α-cristobalite SiO2(101) with 4.9 single silanols per nm², O atom (in C6H18N3O3Sn; bonded to O and C; accepting an H bond from O) of the adsorbed product of the step O-Sn(NMe2)3* + O3 → O-Sn(NMe2)2(NMeCH2-OOOH)* (earlier: Sn(NMe2)4 binds at O-H and loses NMe2 as HNMe2), coverage 0.61 per nm²; r²SCAN ΔSCF on r²SCAN+rVV10 geometries (remark: its lab check passed, but had no case like this; the product may have lower forms); initial-state contribution to the substrate-referenced oxygen 1s binding-energy shift 2.05 eV
hydroxylated monoclinic HfO2(-111), with 2.3 terminal OH and 2.3 bridging OH per nm², surface O atom (bonded to 2 H and Hf; 0.5 Å above the adsorbate-free surface's top heavy atom) beside intact adsorbed CoCp(CO)2, coverage 0.76 per nm²; r²SCAN ΔSCF on r²SCAN+rVV10 geometries (remark: its lab check passed, but had no case like this; a bond of the surface opens); initial-state contribution to the substrate-referenced oxygen 1s binding-energy shift 2.44 eV